Compound; System; Functional; Remark; Result
aqueous reaction of water with the SiO₂ model cluster SiF₃-OSiH₃ that breaks the Si–O bond; microsolvated by 6 additional waters, in pure water, associative channel; r2SCAN-D4/SMD//B3LYP-D4; this method missed its lab check; "G_rel of the reactant complex (RC) at 25 °C, with the infinitely separated reactants set to zero 20.7 kJ mol⁻¹; Gibbs free energy at 25 °C of adduct intermediate Int1 referenced to the infinitely separated reactants -6.8 kJ mol⁻¹; Gibbs free energy of the second transition state (H transfer) relative to the separated reactants at 25 °C -7.3 kJ mol⁻¹; Gibbs free energy of the second intermediate (adduct) relative to the separated reactants at 25 °C -11.0 kJ mol⁻¹; Gibbs free energy of the product complex relative to the separated reactants at 25 °C -2.1 kJ mol⁻¹"
the aqueous cleavage of the Si-C bond of Si(OSiH3)(OH)2-CH3 (a cluster model of a low-k organosilicate) by water (helped by NH3); 3 further explicit waters, etchant at 1 mol/L, associative path; r2SCAN-D4/SMD//B3LYP-D4; this method missed its lab check; "G_rel of the reactant complex (RC) at 25 °C, with the infinitely separated reactants set to zero 9.1 kJ mol⁻¹; Gibbs energy of activation for TS1 measured from the separated reactants (Si-O formation and H transfer, 25 °C) 51.5 kJ mol⁻¹; Gibbs free energy of the intermediate (adduct) relative to the separated reactants at 25 °C 55.8 kJ mol⁻¹; Gibbs energy at 25 °C of the second transition state, where the Si–C bond is cleaved and hydrogen is transferred, referenced to infinitely separated reactants 141.0 kJ mol⁻¹; Gibbs free energy of the product complex relative to the separated reactants at 25 °C -85.4 kJ mol⁻¹"
aqueous Ga(OH)₂(H₂O)-NH₂ + H₃PO₄ reaction (Ga–N cleavage, GaN cluster model); extra explicit waters: 3, etchant: 1 M, path: new group binds to the metal first; r2SCAN-D4/SMD//B3LYP-D4; "this method missed its lab check; includes the metal's uptake of water; the metal may hold too few waters"; "G_rel of the reactant complex (RC) at 25 °C, with the infinitely separated reactants set to zero -16.1 kJ mol⁻¹; Gibbs free energy of the first transition state (Ga-O bond formation) relative to the separated reactants at 25 °C 0.9 kJ mol⁻¹"
oxidation of the silicon model compound SiH₂(SiH₃)–H at the Si–H bond with AcOOH in water; one-step oxidation pathway at c_etchant = 1 M, model with 3 additional explicit H₂O; DLPNO-CCSD(T)/CBS//B3LYP-D4 plus ωB97M-V/SMD solvation; this method missed its lab check; "G_rel of the reactant complex (RC) at 25 °C, with the infinitely separated reactants set to zero 27.3 kJ mol⁻¹; relative Gibbs energy of the TS referenced to separated reactants (Si-O forms, H-O forms, Si-H breaks, O-O breaks, H transfers, 25 °C) 139.6 kJ mol⁻¹; Gibbs free energy of the product complex relative to the separated reactants at 25 °C -398.4 kJ mol⁻¹"
aqueous Sn(OH)F₂-OSn(OH)₃ + HF reaction (Sn–O cleavage, SnO₂ cluster model); extra explicit waters: 3, etchant: 1 M, path: new group binds to the metal first; PBE0-D3(BJ)/SMD//B3LYP-D4; "this method missed its lab check; includes the metal's uptake of water; the metal may hold too few waters; forms with a further bridge, which can be much lower, were left out"; "G_rel of the reactant complex (RC) at 25 °C, with the infinitely separated reactants set to zero -101.7 kJ mol⁻¹; Gibbs free energy of the first transition state (Sn-F bond formation) relative to the separated reactants at 25 °C -58.9 kJ mol⁻¹; Gibbs free energy of the intermediate (bond intact, new non-water ligand on the metal) relative to the separated reactants at 25 °C -140.2 kJ mol⁻¹; ΔG of TS2 vs. separated reactants (Sn–O cleavage, 25 °C) -80.7 kJ mol⁻¹; Gibbs free energy of the product complex relative to the separated reactants at 25 °C -117.8 kJ mol⁻¹"
Ge–Ge bond-breaking reaction between water and GeH₂(OH)-GeH₃ (a cluster representing germanium) under aqueous conditions with H₃PO₄ as the assisting species; 3 extra explicit H2O, [etchant] = 1 M, direct route, no adduct; r2SCAN-D4/SMD//B3LYP-D4; this method missed its lab check; "G_rel of the reactant complex (RC) at 25 °C, with the infinitely separated reactants set to zero 8.7 kJ mol⁻¹; Gibbs energy of activation Δ‡G at 25 °C for step 1 (germanium–oxygen bond formation, germanium–germanium bond cleavage and hydrogen transfer) referenced to the separated reactants 145.4 kJ mol⁻¹; Gibbs free energy change from the separated reactants to the bond-cleaved intermediate bearing a new group on the central atom at 25 °C 121.3 kJ mol⁻¹; Gibbs free energy of the second transition state (H transfer) relative to the separated reactants at 25 °C 122.1 kJ mol⁻¹; Gibbs free energy of the product complex relative to the separated reactants at 25 °C 13.7 kJ mol⁻¹"
aqueous-phase hydrolysis of the Sc-O linkage by H₃O⁺ in the Sc(OH)F(H₂O)-OSc(OH)₂(H₂O) cluster representing Sc₂O₃; hydrolytic pathway, 1 M etchant, 3 added explicit waters; ωB97M-V/SMD//B3LYP-D4; "this method missed its lab check; includes the metal's uptake of water; the metal may hold too few waters; forms with a further bridge, which can be much lower, were left out"; "G_rel of the reactant complex (RC) at 25 °C, with the infinitely separated reactants set to zero -133.1 kJ mol⁻¹; free energy change from the separate reactants to the Sc-O bond-breaking transition state at 25 °C -85.3 kJ mol⁻¹; Gibbs free energy of the product complex relative to the separated reactants at 25 °C -95.9 kJ mol⁻¹"
aqueous cleavage of the Si-O bond of SiF-O at a corner of the cube Si8O12, whose other corners bear H (a cluster model of SiO2) by HF; microsolvated by 3 extra waters, 1 mol/L etchant, associative route; PBE0-D3(BJ)/SMD//B3LYP-D4; this method missed its lab check; "G_rel of the reactant complex (RC) at 25 °C, with the infinitely separated reactants set to zero 31.3 kJ mol⁻¹; first transition-state Gibbs energy referenced to infinitely separated reactants (silicon–fluorine bond formation and 2 hydrogen transfers, 25 °C) 67.5 kJ mol⁻¹; Gibbs free energy at 25 °C of adduct intermediate Int1 referenced to the infinitely separated reactants 46.7 kJ mol⁻¹; Gibbs free energy of the second transition state (H transfer) relative to the separated reactants at 25 °C 55.8 kJ mol⁻¹; Gibbs free energy of the second intermediate (adduct) relative to the separated reactants at 25 °C 57.8 kJ mol⁻¹; ΔG(separated reactants → Si-O cleavage TS3) at 25 °C 60.2 kJ mol⁻¹"
the aqueous oxidation of the Si-Sb bond of SiF3-SbH2 (a cluster model of antimony-doped silicon) by peracetic acid; 3 further explicit waters, etchant at 1 mol/L, multistep oxidation; LC-ωPBE-D3(BJ)/SMD//B3LYP-D4; this method missed its lab check; "G_rel of the reactant complex (RC) at 25 °C, with the infinitely separated reactants set to zero 30.3 kJ mol⁻¹; Gibbs energy of activation for TS1 measured from the separated reactants (Si-O formation and H transfer, 25 °C) 40.1 kJ mol⁻¹; Gibbs free energy of the intermediate (adduct) relative to the separated reactants at 25 °C 29.4 kJ mol⁻¹; Gibbs energy of the second transition state relative to the separated reactants (Si-O forms, Sb-O forms, Si-Sb breaks, O-O breaks and H transfer, 25 °C) 60.7 kJ/mol; Gibbs free energy of the product complex relative to the separated reactants at 25 °C -415.9 kJ mol⁻¹"
the aqueous cleavage of the Si-O bond of Si(OH)3-OGa(OH)2(H2O) (a cluster model of a silicate of Ga) by HF with H3O⁺; 3 further explicit waters, etchant at 1 mol/L, its parts already together, associative path; ωB97M-V/C-PCM//B3LYP-D4; "this method missed its lab check; includes the metal's uptake of water; the metal may hold too few waters; forms with a further bridge, which can be much lower, were left out"; "G_rel of the reactant complex (RC) at 25 °C, with the infinitely separated reactants set to zero -59.8 kJ mol⁻¹; Gibbs free energy of the first transition state (Si-F bond formation) relative to the separated reactants at 25 °C -12.4 kJ mol⁻¹; Gibbs free energy at 25 °C of adduct intermediate Int1 referenced to the infinitely separated reactants -24.7 kJ mol⁻¹; ΔG‡ of TS2 (2 H transfers) measured from the separated reactants at 25 °C -10.5 kJ mol⁻¹; Gibbs free energy of the second intermediate (adduct) relative to the separated reactants at 25 °C -32.4 kJ mol⁻¹; Gibbs energy ΔG of transition state 3 (hydrogen transfer step) with respect to infinitely separated reactants at 25 °C 3.7 kJ mol⁻¹"
the aqueous cleavage of the Al-O bond of Al(OH)2(H2O)-OSi(OH)3 (a cluster model of a silicate of Al) by OH⁻; 3 further explicit waters, etchant at 1 mol/L, hydrolysis; PBE0-D3(BJ)/SMD//B3LYP-D4; "this method missed its lab check; includes the metal's uptake of water; the metal may hold too few waters; forms with a further bridge, which can be much lower, were left out"; "G_rel of the reactant complex (RC) at 25 °C, with the infinitely separated reactants set to zero -74.5 kJ mol⁻¹; free energy change from the separate reactants to the Al-O bond-breaking transition state at 25 °C -15.8 kJ mol⁻¹; Gibbs free energy of the product complex relative to the separated reactants at 25 °C -60.9 kJ mol⁻¹"
aqueous Ga(OH)₂(H₂O)-PH₂ + H₃PO₄ reaction (Ga–P cleavage, GaP cluster model); extra explicit waters: 2, etchant: 1 M, path: new group binds to the metal first; ωB97M-V/SMD//B3LYP-D4; "this method missed its lab check; includes the metal's uptake of water; the metal may hold too few waters"; "G_rel of the reactant complex (RC) at 25 °C, with the infinitely separated reactants set to zero -23.8 kJ mol⁻¹; Gibbs free energy of the first transition state (Ga-O bond formation) relative to the separated reactants at 25 °C 4.5 kJ mol⁻¹; Gibbs free energy of the first intermediate (bond intact, new non-water ligand on the metal) relative to the separated reactants at 25 °C -43.9 kJ mol⁻¹; ΔG‡ of TS2 (2 H transfers) measured from the separated reactants at 25 °C 22.8 kJ mol⁻¹; Gibbs energy of the 2nd intermediate with respect to the infinitely separated reactants at 25 °C (bond retained, new group other than water coordinated to the metal) -20.4 kJ mol⁻¹; Gibbs free energy of the product complex relative to the separated reactants at 25 °C -29.7 kJ mol⁻¹"
Si–N bond cleavage in Si(OH)₂F-NHSiH₃ (a silicon nitride cluster model) by HF₂⁻ with NH₄⁺ in aqueous solution; reactants plus 3 explicit H2O, preformed etchant complex conc. 1 M, associative mechanism; LC-ωPBE-D3(BJ)/SMD//B3LYP-D4; this method missed its lab check; "G_rel of the reactant complex (RC) at 25 °C, with the infinitely separated reactants set to zero 16.6 kJ mol⁻¹; Gibbs free energy of the first transition state (Si-F bond formation) relative to the separated reactants at 25 °C 45.8 kJ mol⁻¹; Gibbs free energy at 25 °C of adduct intermediate Int1 referenced to the infinitely separated reactants 15.1 kJ mol⁻¹; Gibbs free energy of the second transition state (H transfer) relative to the separated reactants at 25 °C 23.1 kJ mol⁻¹; Gibbs free energy of the second intermediate (adduct) relative to the separated reactants at 25 °C -5.1 kJ mol⁻¹; ΔG(separated reactants → Si-N cleavage TS3) at 25 °C 7.0 kJ mol⁻¹"
aqueous cleavage of the Si-H bond of Si-H at a corner of a ten-atom cage cut from silicon and capped with H, as on a (111) face (a cluster model of silicon) by HF2⁻ with NH4⁺; explicit solvation by 3 extra waters, 1 molar etchant in preassociated form, direct channel, not via an adduct; ωB97M-V/C-PCM//B3LYP-D4; this method missed its lab check; "G_rel of the reactant complex (RC) at 25 °C, with the infinitely separated reactants set to zero 37.5 kJ mol⁻¹; free energy barrier measured from the isolated reactants at 25 °C for forming Si–F and breaking Si–H with H transfer 133.4 kJ mol⁻¹; Gibbs free energy of the product complex relative to the separated reactants at 25 °C 3.8 kJ mol⁻¹"
the aqueous cleavage of the Ga-O bond of GaCl2(H2O)-OGa(OH)2(H2O) (a cluster model of Ga2O3) by HF with H3O⁺; 3 further explicit waters, etchant at 1 mol/L, its parts already together, a path on which the metal first binds the new group; LC-ωPBE-D3(BJ)/SMD//B3LYP-D4; "this method missed its lab check; includes the metal's uptake of water; the metal may hold too few waters; forms with a further bridge, which can be much lower, were left out"; "G_rel of the reactant complex (RC) at 25 °C, with the infinitely separated reactants set to zero -40.8 kJ mol⁻¹; Gibbs free energy of the first transition state (Ga-F bond formation) relative to the separated reactants at 25 °C -18.2 kJ mol⁻¹; Gibbs free energy of the intermediate (bond intact, new non-water ligand on the metal) relative to the separated reactants at 25 °C -37.8 kJ mol⁻¹; Gibbs free energy of the product complex relative to the separated reactants at 25 °C -28.0 kJ mol⁻¹"
the aqueous cleavage of the Si-N bond of Si(OH)2F-NHSiH3 (a cluster model of silicon nitride) by H2PO4⁻; 3 further explicit waters, etchant at 1 mol/L, associative path; LC-ωPBE-D3(BJ)/SMD//B3LYP-D4; this method missed its lab check; "G_rel of the reactant complex (RC) at 25 °C, with the infinitely separated reactants set to zero -1.9 kJ mol⁻¹; Gibbs free energy of the first transition state (Si-O bond formation) relative to the separated reactants at 25 °C 15.4 kJ mol⁻¹; Gibbs free energy at 25 °C of adduct intermediate Int1 referenced to the infinitely separated reactants 2.9 kJ mol⁻¹; Gibbs free energy of the second transition state (H transfer) relative to the separated reactants at 25 °C 28.9 kJ mol⁻¹; Gibbs free energy of the second intermediate (adduct) relative to the separated reactants at 25 °C -2.6 kJ mol⁻¹; ΔG(separated reactants → Si-N cleavage TS3) at 25 °C 10.2 kJ mol⁻¹"
aqueous AlCl₂(H₂O)-OAl(OH)₂(H₂O) + H₃PO₄ reaction (Al–O cleavage, Al₂O₃ cluster model); extra explicit waters: 3, etchant: 1 M, path: new group binds to the metal first; r2SCAN-D4/SMD//B3LYP-D4; "this method missed its lab check; includes the metal's uptake of water; the metal may hold too few waters; forms with a further bridge, which can be much lower, were left out"; "G_rel of the reactant complex (RC) at 25 °C, with the infinitely separated reactants set to zero -55.5 kJ mol⁻¹; Gibbs free energy of the first transition state (Al-O bond formation) relative to the separated reactants at 25 °C -23.6 kJ mol⁻¹; Gibbs free energy of the intermediate (bond intact, new non-water ligand on the metal) relative to the separated reactants at 25 °C -55.3 kJ mol⁻¹; ΔG of TS2 vs. separated reactants (Al–O cleavage, 25 °C) -24.8 kJ mol⁻¹; Gibbs free energy of the product complex relative to the separated reactants at 25 °C -55.5 kJ mol⁻¹"
the aqueous cleavage of the Ge-Ge bond of GeH(GeH3)(OH)-GeH3 (a cluster model of germanium) by water (helped by H3PO4); 3 further explicit waters, etchant at 1 mol/L, direct path with no adduct; r2SCAN-D4/SMD//B3LYP-D4; this method missed its lab check; "G_rel of the reactant complex (RC) at 25 °C, with the infinitely separated reactants set to zero 18.4 kJ mol⁻¹; Gibbs energy of activation Δ‡G at 25 °C for step 1 (germanium–oxygen bond formation, germanium–germanium bond cleavage and hydrogen transfer) referenced to the separated reactants 142.5 kJ mol⁻¹; Gibbs free energy change from the separated reactants to the bond-cleaved intermediate bearing a new group on the central atom at 25 °C 131.5 kJ mol⁻¹; Gibbs free energy of the product complex relative to the separated reactants at 25 °C 15.8 kJ mol⁻¹"
the aqueous cleavage of the Sn-O bond of SnF3-OSn(OH)3 (a cluster model of SnO2) by HCl; 3 further explicit waters, etchant at 1 mol/L, its parts already together, a path on which the metal first binds the new group; LC-ωPBE-D3(BJ)/SMD//B3LYP-D4; "this method missed its lab check; includes the metal's uptake of water; the metal may hold too few waters; forms with a further bridge, which can be much lower, were left out"; "G_rel of the reactant complex (RC) at 25 °C, with the infinitely separated reactants set to zero -140.2 kJ mol⁻¹; Gibbs free energy of the first transition state (Sn-Cl bond formation) relative to the separated reactants at 25 °C -101.7 kJ mol⁻¹; Gibbs free energy of the intermediate (bond intact, new non-water ligand on the metal) relative to the separated reactants at 25 °C -198.1 kJ mol⁻¹; ΔG of TS2 vs. separated reactants (Sn–O cleavage, 25 °C) -129.5 kJ mol⁻¹; Gibbs free energy of the product complex relative to the separated reactants at 25 °C -161.8 kJ mol⁻¹"
the aqueous cleavage of the Si-Si bond of SiH(SiH3)2-SiH3 (a cluster model of silicon) by HF; 1 further explicit water, etchant at 1 mol/L, associative path; ωB97M-V/SMD//B3LYP-D4; this method missed its lab check; "G_rel of the reactant complex (RC) at 25 °C, with the infinitely separated reactants set to zero 26.1 kJ mol⁻¹; Gibbs energy of activation for TS1 measured from the separated reactants (Si-F formation and H transfer, 25 °C) 153.9 kJ mol⁻¹; Gibbs free energy of the intermediate (adduct) relative to the separated reactants at 25 °C 144.9 kJ mol⁻¹; free energy of the second transition state (Si–Si bond breaking with hydrogen transfer) with respect to the isolated reactants at 25 °C 159.6 kJ mol⁻¹; Gibbs free energy of the product complex relative to the separated reactants at 25 °C -46.8 kJ mol⁻¹"
aqueous Si-O scission with OH⁻ as the etching species (Si(OSiH₃)(OH)₂-OSiH₃ cluster for SiO₂); microsolvated by 2 extra waters, 1 mol/L etchant, associative route; LC-ωPBE-D3(BJ)/SMD//B3LYP-D4; this method missed its lab check; "G_rel of the reactant complex (RC) at 25 °C, with the infinitely separated reactants set to zero -23.4 kJ mol⁻¹; Gibbs energy of activation for TS1 measured from the separated reactants (Si-O formation and H transfer, 25 °C) 34.3 kJ mol⁻¹; Gibbs free energy of the intermediate (adduct) relative to the separated reactants at 25 °C -4.2 kJ mol⁻¹; ΔG of TS2 vs. separated reactants (Si–O cleavage, 25 °C) 23.2 kJ mol⁻¹; Gibbs free energy of the product complex relative to the separated reactants at 25 °C -18.1 kJ mol⁻¹"
the aqueous oxidation of the Ge-H bond of GeH(SiH3)2-H (a cluster model of SiGe) by HO2⁻; 3 further explicit waters, etchant at 1 mol/L, one-step oxidation; LC-ωPBE-D3(BJ)/SMD//B3LYP-D4; this method missed its lab check; "G_rel of the reactant complex (RC) at 25 °C, with the infinitely separated reactants set to zero 20.0 kJ mol⁻¹; relative Gibbs energy of the TS referenced to separated reactants (Ge-O forms, H-O forms, Ge-H breaks, O-O breaks, H transfers, 25 °C) 153.7 kJ mol⁻¹; Gibbs free energy of the product complex relative to the separated reactants at 25 °C -333.4 kJ mol⁻¹"
wet-etch step in which aqueous OH⁻ and N(CH₃)₄⁺ together break the Si-Ge bond of the SiGe model SiH₃-GeH₃; reactants plus 3 explicit H2O, preformed etchant complex conc. 1 M, associative mechanism; ωB97M-V/C-PCM//B3LYP-D4; this method missed its lab check; "G_rel of the reactant complex (RC) at 25 °C, with the infinitely separated reactants set to zero 35.8 kJ mol⁻¹; Gibbs free energy of the first transition state (Si-O bond formation) relative to the separated reactants at 25 °C 39.2 kJ mol⁻¹; Gibbs free energy at 25 °C of adduct intermediate Int1 referenced to the infinitely separated reactants -1.4 kJ mol⁻¹; second-intermediate free energy referenced to the free reactants (bond broken, entering group bonded to the centre, 25 °C) -16.4 kJ mol⁻¹; Gibbs energy ΔG of transition state 3 (hydrogen transfer step) with respect to infinitely separated reactants at 25 °C -3.3 kJ mol⁻¹; Gibbs free energy of the product complex relative to the separated reactants at 25 °C -66.7 kJ mol⁻¹"
the aqueous cleavage of the Sn-N bond of SnF3-NHSn(OH)3 (a cluster model of the oxidised surface of a nitride of Sn) by H2O2 (keeping its O-O bond); 3 further explicit waters, etchant at 1 mol/L, a path on which the metal first binds the new group; r2SCAN-D4/SMD//B3LYP-D4; "this method missed its lab check; includes the metal's uptake of water; the metal may hold too few waters; forms with a further bridge, which can be much lower, were left out"; "G_rel of the reactant complex (RC) at 25 °C, with the infinitely separated reactants set to zero -181.5 kJ mol⁻¹; Gibbs free energy of the first transition state (Sn-O bond formation) relative to the separated reactants at 25 °C -141.2 kJ mol⁻¹; Gibbs free energy of the first intermediate (bond intact, new non-water ligand on the metal) relative to the separated reactants at 25 °C -187.4 kJ mol⁻¹; Gibbs free energy of the second transition state (H transfer) relative to the separated reactants at 25 °C -175.0 kJ mol⁻¹; Gibbs energy of the 2nd intermediate with respect to the infinitely separated reactants at 25 °C (bond retained, new group other than water coordinated to the metal) -185.5 kJ mol⁻¹; ΔG(separated reactants → Sn-N cleavage TS3) at 25 °C -104.7 kJ mol⁻¹"